First-principles data

1. tetragonal Al2Co2Ti(110) surface in I4mm, 7.9 Å slab: revPBE (remark: doubtful: it includes the strain energy of another functional's geometry) surface energy σ 1.90 J m⁻²
2. monoclinic Sn3SeTe2(010) surface in C2/m, 19.7 Å slab: DFT-PBEsol surface energy σ 0.36 J m⁻²
3. tetragonal Ni3Pt(110) surface in P4/mmm, 3.7 Å slab: DFT-PBEsol surface energy σ 2.43 J m⁻²
4. orthorhombic NiZrGe2(100) surface in Pmn21, 5.9 Å slab: PET-OMat-S (machine-learned potential) surface energy σ 1.21 J m⁻²
5. RuIr in R-3m, (11-20) surface, 6.7 Å film: DFT-PBEsol surface energy σ 3.41 J m⁻²
6. hexagonal GaInO3(10-10) surface, 5.8 Å slab: DFT-PBE (remark: doubtful: it includes the strain energy of another functional's geometry) surface energy σ 0.78 J m⁻²
7. orthorhombic ordered Hf0.5Zr0.5O2(100) surface in Pmmn, 7.1 Å slab: LAK (remark: doubtful: it includes the strain energy of another functional's geometry) surface energy σ 1.26 J m⁻²
8. alpha-chromium(111) surface, 6.5 Å slab: AM05 (remark: doubtful: it includes the strain energy of another functional's geometry) surface energy σ 4.13 J m⁻² [measured: Cr (Im-3m): mean surface energy 2.3 J/m² (solid at melting point)]